First-principles data

| Crystal | Case | Theory | Remark | Adiabatic electron affinity [eV] | VDE (anion) [eV] |
|---|---|---|---|---|---|
| gaseous InF3(CO) | name: carbonyltrifluoroindium | PBE0-D3(BJ)//ωB97X-D3(BJ) | not checked against measurements; the ion is at best metastable | 2.17 | 3.34 |
| gaseous ZrH3 | name: zirconium trihydride | CCSD(T)//ωB97X-D3(BJ) | not checked against measurements; a ground state's spin is unsure | 0.71 | 0.81 |